{"compound": "Fe7Ge", "space_group": "Im-3m, No. 229", "system": "transition: Curie", "method": "PBE linear response, mean field", "MFA Curie temperature from linear-response Jij [K]": 1526}